Calculated properties

When Si(GeH3)3-H + H2O2 + NH3 in water, oxidation at the Si-H bond (cluster model of SiGe) (3 additional explicit water molecules, 1 M preassociated etchant, stepwise oxidation) is calculated with ωB97M-V/SMD//B3LYP-D4 (remark: this method missed its lab check; probably too high, as this functional overestimates saddles with a long O-O bond), the gas-phase electronic component of the free-energy barrier at 25 °C is 76.0 kJ mol⁻¹, the ΔΔG‡_solv (continuum model, 25 °C) is -9.9 kJ mol⁻¹, the ΔZPE term of the free-energy barrier ΔG‡ at 25 °C is -0.6 kJ mol⁻¹, the thermal enthalpy component of the free energy barrier at 25 °C is 2.0 kJ mol⁻¹ and the entropic component of the activation free energy (−TΔS, 25 °C) is 53.9 kJ mol⁻¹.
When an ordered monolayer of the carboxylic acid C7H6O2 (R-COOH → RCOO* + ½ H2, R = phenyl) on bare Al(111) surface (Γ = 3.63 molecules nm⁻², 1/cell) is calculated with rev-vdW-DF2, the average number of molecule–surface bonds is 2 per molecule and the average length of the bonds between the molecule's oxygen and surface aluminum is 1.90 Å.
We ran rev-vdW-DF2//r²SCAN+rVV10 on tetragonal SrTiO3(001) with SrO termination, initially bare, after exchange of 7.4 O/nm², each for 2 Cl (1.21 nm² supercell) (remark: a rebuilt layer, which a real surface needn't reach) and found that its vacuum-level shift ΔE_vac from the unmodified surface, with the slab-interior potential as reference is 4.06 eV.
When polar orthorhombic (Pca21) HfO2 with La on 6.25% of the cation sites and Ta on 6.25% of the cation sites ((001) film at -2% biaxial strain, one quasi-random Hf28La2Ta2O64 cell, lowest unconstrained path found for polarization reversal in 32 formula units) is calculated with r²SCAN+rVV10 (remark: not checked against measurements), the activation barrier for ferroelectric switching is 33.5 meV per formula unit.
When one impact of a neutral 25 eV Ar atom on amorphous SiO2 with 4.1 Si-CH3 per nm² (normal-incidence trajectory, lateral offset 1.54 Å from O (3.2 Å below top) and 1.40 Å from O (5.8 Å below top), T = 0 K, depths from the top host atom (positive into the slab)) is calculated with r²SCAN molecular dynamics (remark: one trajectory, not a mean; a learned potential made the glass), the instantaneous separation r between the projectile and its nearest neighbour at 465.2 fs is 3.39 Å.
When an O atom (bonded to 3 In at 2.05 to 2.16 Å) in amorphous In-Ga-Zn-O (In:Ga:Zn = 5:1:6) (melt-quench model no. 5, without defects) is calculated with LAK on r²SCAN geometries (remark: such values missed their lab check; a learned potential made the glass), the C_Q(¹⁷O) is 5.17 MHz.
When P diffusion along the Σ5 twist grain boundary on the (001) plane of fcc Rh is calculated with r²SCAN (remark: this method missed its lab check), the solute segregation energy from the preferred site in bulk rhodium (negative for binding) is -1.27 eV.
We ran ωB97M-V//ωB97X-D3(BJ) on the gas-phase dissociation Al(OH)(Me-amd)2 → Al(Me-amd)2 + OH (Me-amd: N,N'-dimethylacetamidinato) (remark: not checked against measurements) and found that its bond dissociation energy D_0 is 5.78 eV.
We ran GGA-PBEsol on HfO2:(Y,W) in the polar Pca2₁ phase, on 12.5% and 6.25% of cation sites respectively (zero stress, single Hf26Y4W2O64 SQS, lowest-energy unconstrained switching path found, 32 f.u. reversed) (remark: not checked against measurements; the saddle is unconfirmed; its saddle is one of uniform reversal) and found that its activation barrier for ferroelectric switching is 27.2 meV per formula unit.
When Mn replacing Ga neighboring B replacing Ga in wurtzite GaN (P63mc) (charge +2, spin 1, about Cs symmetry, nucleus: Ga with 4 N at 1.94 to 2.02 Å, 3.18 Å from the atom with the most spin, mean of 2 alike) is calculated with HSE, the C_Q(⁶⁹Ga) is 18.3 MHz, the electric field gradient asymmetry parameter is 0.23, the ∫(ρ↑ − ρ↓) dV over the atom's Voronoi cell is 0.006 electrons, the s-orbital spin population in the atom's PAW sphere is 0.003 electrons and the p-orbital spin population in the atom's PAW sphere is 0.005 electrons.
When an ordered monolayer of the phosphonic acid C11H23O3P (R-PO(OH)2 → RPO3H* + H*, R = undec-10-enyl, H* on a surface anion) on clean monoclinic ZrO2(-111) (Γ = 4.51 molecules nm⁻², 2/cell) is calculated with BEEF-vdW on rev-vdW-DF2 geometries (remark: not checked against measurements; a proton has passed between the heads, so the equation gives their average form), the average reaction energy per adsorbate (uncoated surface and gas as reference, negative = favourable) is -2.40 eV.
We ran GGA-PBEsol on the polar Pca2₁ phase of Hf0.5Zr0.5O2 with 3.12 cat.% Zn and compensating vacancies on 1.56% of O sites ((111) epitaxial film, biaxial strain of 0%, alloy modelled by one Zr16Hf15ZnO63 SQS, spatially uniform switching where the spacer layers turn polar and the polar layers turn into spacers) (remark: not checked against measurements) and found that its activation barrier for ferroelectric switching is 52.9 meV per formula unit, its energy difference between the reversed and initial states at fixed dopant positions is 18.1 meV per formula unit and its spontaneous polarization P_s (half the switched charge along c) is 50.6 μC/cm2.
When Na replacing Ca neighboring La replacing Ca in cubic CaF2 (Fm-3m) (most favourable atomic arrangement for each defect charge) is calculated with HSE (remark: not checked against measurements), the relaxation volume for q = +1, E_F at the VBM is 12.9 Å^3 and the relaxation volume in charge state +1 with the Fermi level at the conduction band minimum is 25.1 Å^3.
When an O atom (bonded to 3 In and 1 Zn at 2.02 to 2.31 Å) in amorphous In-Ga-Zn-O (In:Ga:Zn = 2:1:2) (melt-quench model no. 6, without defects) is calculated with LAK on r²SCAN geometries (remark: such values missed their lab check; a learned potential made the glass), the C_Q(¹⁷O) is -2.28 MHz.
When a vacant N site near the interface of SiO2 on both polar faces of GaN (0.7 Å into GaN from interface 2, N-polarity (000-1) face of GaN touching SiO2, 3 bonds to Ga and 1 to Si) is calculated with HSE (remark: one site in one model; this method missed its lab check), the isotropic hyperfine coupling constant A_iso of the 69Ga nucleus with the most spin density, charge state 0 is 1956.2 MHz.
We ran optB88-vdW//rev-vdW-DF2 on SiH3CH3 adsorbate on RuSi(110) in the CsCl structure, terminated by both Ru and Si, carrying 13.4 preadsorbed O per nm² (supercell area of 0.97 nm²) (remark: the same calculation in rev-vdW-DF2 missed its lab check on clean surfaces; the surface itself rearranges; the layer rearranges into a lower form than its reference; it may split as it lands; may include a further rebuilding of the surface; it binds differently on the clean surface) and found that its change in adsorption energy relative to the clean surface (positive = weaker binding) is 1.08 eV.